## BiSbSeTe2 (R3m, #160)
PET-MAD-S 1.6+D3(BJ) (machine-learned potential) results
bulk modulus B: 32 GPa

## LaSiGeTaO8 (I-4m2)
GGA-PBE results
bulk modulus B: 159 GPa

## Ta3Nb3CN5 (Pm)
MACE-MPA-0 (machine-learned potential) results
bulk modulus B: 316 GPa

## Mg4CdO5 (Immm, #71)
DFT-LDA results
bulk modulus B: 170 GPa

## ScIn2AlO6 (R3)
SevenNet-l3i5 (machine-learned potential) results
bulk modulus B: 165 GPa

## rhombohedral LiNbO3 (R3c, #161)
MACE-MPA-0+D3(BJ) (machine-learned potential) results
bulk modulus B: 103 GPa
experimental value: bulk modulus 115.4 GPa (single crystal, 298 K, constant E, Reuss value from measured single-crystal elastic constants)

## TiSnS4 (Imma, #74)
DFT-LDA results
bulk modulus B: 48 GPa

## Ge4SSe3 (Pm, #6)
DFT-LDA results
bulk modulus B: 44 GPa

## Be3ZnO4 (Amm2)
GGA-PBEsol results
bulk modulus B: 178 GPa

## Co3Au (Pm-3m)
GGA-PBE results
bulk modulus B: 186 GPa

## SiGe5N8 (I-4, #82)
r²SCAN results
bulk modulus B: 219 GPa

## Sb2STe2 (R3m, #160)
SevenNet-0+D3(BJ) (machine-learned potential) results
bulk modulus B: 34 GPa

## Al3AsP2 (Cmc21)
GFN1-xTB (tight binding) results
bulk modulus B: 69 GPa

## HfTiSi2Ge2 (P2, #3)
PET-OMat-S (machine-learned potential) results
bulk modulus B: 121 GPa

## ZnSnO3 (C2/m)
GGA-PBE results
bulk modulus B: 118 GPa

## In2AlGaP2As2 (Pm, #6)
SevenNet-0 (machine-learned potential) results
bulk modulus B: 59 GPa

## HfPtSSe3 (Pm, #6)
PBE+D3(BJ) results
bulk modulus B: 33 GPa

## La4S3Se3 (Pmc2_1, #26)
PET-OMAD-S+D3(BJ) (machine-learned potential) results
bulk modulus B: 55 GPa

## AlGa2BP4 (P-42m, #111)
DFT-LDA results
bulk modulus B: 106 GPa

## Ta2VC3 (I4/mmm, #139)
PET-OMat-S (machine-learned potential) results
bulk modulus B: 304 GPa

## Ga5P2As3 (Imm2)
GGA-PBEsol results
bulk modulus B: 75 GPa

## TiPdSi2 (P21/m)
PET-OMat-S (machine-learned potential) results
bulk modulus B: 138 GPa

## Sn2HfGe3Si2O16 (Pmm2)
MACE-MPA-0 (machine-learned potential) results
bulk modulus B: 210 GPa

## Na3LiNb4N8 (R-3m, #166)
MACE-MPA-0 (machine-learned potential) results
bulk modulus B: 131 GPa

## TiSiC2 (P6_3mc, #186)
GGA-PBEsol results
bulk modulus B: 187 GPa

## Sc2GeSiO7 (Cm, #8)
GGA-PBEsol results
bulk modulus B: 149 GPa

## LaSnPb2 (P4/mmm, #123)
MACE-MPA-0 (machine-learned potential) results
bulk modulus B: 52 GPa

## Bi2Sb4Se3Te6 (C2/m, #12)
PET-OMat-S+D3(BJ) (machine-learned potential) results
bulk modulus B: 28 GPa

## ZrGe2Si3N8 (R-3m, #166)
PET-OMat-S (machine-learned potential) results
bulk modulus B: 212 GPa

## PdBiSb (P-1, #2)
PET-OMat-S (machine-learned potential) results
bulk modulus B: 55 GPa

## BiSb3Te6 (Pm, #6)
PET-OMat-S+D3(BJ) (machine-learned potential) results
bulk modulus B: 30 GPa
experimental value: Bi0.5Sb1.5Te3 (alloy, R-3m): bulk modulus 43.7 GPa (initial sample before powdering, 4 mass% excess Te, ultrasonic)

## Ni3Ga2Sb2 (C2/m)
MACE-MPA-0 (machine-learned potential) results
bulk modulus B: 73 GPa